Computed values

[r2SCAN] NiCu7 in Fm-3m, No. 225: bulk modulus = 172 GPa
[r2SCAN] LaCdB5O10 in P21/c, No. 14: formation energy = -2.71 eV/atom
[r²SCAN+rVV10] Rh5CuZnIn5 in Pmn21, no spin: formation energy = -0.42 eV/atom
[r2SCAN] SrWN2 in P63/mmc, (11-23) surface: surface energy = 1.13 J/m2